Computed values

When the H_i–O_i center in alpha-Al2O3 (charge +1, C1 symmetry) is calculated with PBEsol at r2SCAN's lattice, the length of the shortest H–O bond at the defect center in a supercell of 80 lattice sites with single-k-point sampling is 1.096 Å, the d(H···O) to the closest acceptor faced by the defect H (80-site supercell, 1 k-point) is 1.29 Å and the O–H bond length (2nd shortest at the defect, 80-site supercell, single k-point) is 1.290 Å.
We ran HSE06 at r2SCAN's lattice on the S_O–H_i center in monoclinic HfO2 (charge +3, at a 3-fold site of O, C1 symmetry) and found that its H-O bond distance at the defect site is 0.973 Å, its H...O separation between the hydrogen of the defect and the closest acceptor it points towards is 1.878 Å and its S-O bond distance at the defect site is 1.679 Å.
When interstitial H in HfZrO4 (Pc) (polar orthorhombic phase, Hf and Zr in alternate (001) planes, charge +1, C1 symmetry) is calculated with PBEsol at r2SCAN's lattice, the H-O bond distance at the defect site is 0.992 Å and the H...O separation between the hydrogen of the defect and the closest acceptor it points towards is 1.937 Å.
When interstitial H in InGaZnO4 (P2/m) (Ga and Zn ordered in rows, charge +1, C1 but nearly Cs symmetry) is calculated with r²SCAN, the H-O bond distance at the defect site is 0.970 Å, the H...O separation between the hydrogen of the defect and the closest acceptor it points towards is 2.103 Å and the net spin magnetic moment is 0 μ_B.
We ran PBEsol at r2SCAN's lattice on a H_i center in anatase TiO2 (charge +1, Cs symmetry) and found that its H-O bond distance at the defect site is 0.991 Å and its H...O separation between the hydrogen of the defect and the closest acceptor it points towards is 2.087 Å.
We ran HSE06 at r2SCAN's lattice on the Al_Si–H_i center in Hf1 O4 Si1 (I4_1/amd) (charge 0, C1 symmetry) and found that its H-O bond distance at the defect site is 0.981 Å and its H...O separation between the hydrogen of the defect and the closest acceptor it points towards is 1.965 Å.
We ran HSE06 at r2SCAN's lattice on As on Si's site next to interstitial H in α-quartz SiO2 (P3221) (charge 0, C1 symmetry) and found that its H-O bond distance at the defect site is 0.967 Å and its H...O separation between the hydrogen of the defect and the closest acceptor it points towards is 1.733 Å.
We ran PBEsol at r2SCAN's lattice on a H_i center in β-Ga2O3 (charge +1, Cs symmetry) and found that its H-O bond distance at the defect site is 1.150 Å and its H...O separation between the hydrogen of the defect and the closest acceptor it points towards is 1.284 Å.
We ran r²SCAN on the F_i–H_i center in monoclinic ZrO2 (charge +1, C1 symmetry) and found that its H-O bond distance at the defect site is 0.971 Å, its H...O separation between the hydrogen of the defect and the closest acceptor it points towards is 1.864 Å, its shortest F–O bond length at the defect is 2.157 Å and its net spin magnetic moment is 1 μ_B.
We ran r²SCAN on Li on Zn's site next to interstitial H in wurtzite ZnO (P63mc) (charge 0, C3v symmetry) and found that its H-O bond distance at the defect site is 0.966 Å, its H...O separation between the hydrogen of the defect and the closest acceptor it points towards is 2.588 Å, its ⟨d(Li–O)⟩ over 3 O neighbors of the defect Li is 1.873 Å and its net spin magnetic moment is 0 μ_B.
We ran RPBE on the O_S–H_i center in 2H-MoS2 (P6_3/mmc) (2H polytype, at the measured lattice, charge +1, C3v symmetry) and found that its H-O bond distance at the defect site is 0.979 Å.
We ran RPBE at r2SCAN's lattice on the Ga_In–H_i center in bixbyite In2O3 (charge +1, C1 symmetry) and found that its H-O bond distance at the defect site is 0.992 Å and its H...O separation between the hydrogen of the defect and the closest acceptor it points towards is 1.752 Å.
When a vacancy of Si next to interstitial H in Si2N2O (Cmc21) (charge -3, C1 symmetry) is calculated with PBEsol at r2SCAN's lattice, the H-O bond distance at the defect site is 1.044 Å and the H...N separation between the hydrogen of the defect and the closest acceptor it points towards is 1.675 Å.